DFT results

| Compound | Case | Functional | Remark | Result |
|---|---|---|---|---|
| reaction Ir(EtCp)* + H* → Ir* + EtCpH* on Ir(211) | EtCpH: 1-ethylcyclopentadiene | rev-vdW-DF2 | the saddle is only one stage's, and another may be higher; DFT didn't follow the whole path | Ir-C distance in the transition state (breaking bond) 2.16 Å; C-H distance in the transition state (forming bond) 1.51 Å; magnitude of the transition state's imaginary frequency (rigid slab) 763 cm-1; net Bader charge on the adsorbate in the transition state 0.05 e; zero-point correction to the forward barrier -0.06 eV |
| Ir(CH<sub>2</sub>CCH<sub>2</sub>)(CO)<sub>3</sub>* → Ir(CO)<sub>3</sub>* + CH<sub>2</sub>CCH<sub>2</sub>* on Si-terminated IrSi(011) (b < a < c) | - | rev-vdW-DF2 | - | Ir-C distance in the transition state (breaking bond) 3.47 Å; magnitude of the transition state's imaginary frequency (rigid slab) 129 cm-1; net Bader charge on the adsorbate in the transition state -2.00 e; zero-point correction to the forward barrier -0.05 eV |
| reaction IrCp(CO)2* + H* → Ir(CO)2* + CpH* on Al/Ir-terminated IrAl(110) | - | rev-vdW-DF2 | a much lower path may exist; DFT didn't follow the whole path | Ir-C distance in the transition state (breaking bond) 2.48 Å; C-H distance in the transition state (forming bond) 1.54 Å; magnitude of the transition state's imaginary frequency (rigid slab) 814 cm-1; net Bader charge on the adsorbate in the transition state -1.01 e; zero-point correction to the forward barrier -0.03 eV |